First-principles data

Ru$_5$Pt$_4$ [#139], +3% uniaxial strain along [110] by r²SCAN => density of states within about 0.2 eV of the Fermi level 0.861 states/eV per atom, energy relative to the unstrained cell 14.08 meV/atom, uniaxial stress, positive in tension 10.50 GPa
HfPtSe$_4$ [#12] by rev-vdW-DF2 => density of states within about 0.2 eV of the Fermi level 0.135 states/eV per atom
PtV2S6 [C2/m], +2% uniaxial strain along [010], other dimensions held by r2SCAN+D3(BJ) => density of states within about 0.2 eV of the Fermi level 0.183 states/eV per atom, energy relative to the unstrained cell 3.806 meV/atom, uniaxial stress, positive in tension 3.340 GPa
Ti$_6$RhPd [#200] by LDA (remark: doubtful: the average over energy may be far from the value at the Fermi level itself, and can even change the other way) => density of states within about 0.2 eV of the Fermi level 1.470 states/eV per atom
WN [P63/mmc], on the lattice of NbN by PBEsol => density of states within about 0.2 eV of the Fermi level 0.519 states/eV per atom
PdGe4 [Ccce] by LDA (remark: doubtful) => density of states within about 0.2 eV of the Fermi level 0.324 states/eV per atom
LaAuAg [#107], on the lattice of HfAuAg by HISS => density of states within about 0.2 eV of the Fermi level 0.303 states/eV per atom, mean Fermi velocity 8.609 10⁵ m/s
Mn$_6$O [#162] by PBEsol => density of states within about 0.2 eV of the Fermi level 1.144 states/eV per atom
tetragonal YC$_2$ by vdW-DF => density of states within about 0.2 eV of the Fermi level 0.257 states/eV per atom, mean Fermi velocity 9.218 10⁵ m/s
NbWGe2Si2 [C2/m], +1.6% biaxial strain in the (001) plane by LDA => density of states within about 0.2 eV of the Fermi level 0.260 states/eV per atom, energy relative to the unstrained cell 9.129 meV/atom, mean in-plane stress, positive in tension 6.276 GPa
LiTiZr2O6 [I4/m] by LDA => density of states within about 0.2 eV of the Fermi level 0.310 states/eV per atom
AlAg$_5$Zn$_2$ [#139] by LDA (remark: doubtful: the k-mesh, or the interpolation on it, may be too coarse) => density of states within about 0.2 eV of the Fermi level 0.229 states/eV per atom